First-principles data

monoclinic HfO2 (P21/c), S on O's site, charge +3, spin 1/2, on the O site with 3 Hf at a mean 2.08 Å, about C1 symmetry by HSE (remark: this charge is never the stable one) => total hafnium spin population 0.04 electrons, total oxygen spin population 0.47 electrons, total sulfur spin population 0.50 electrons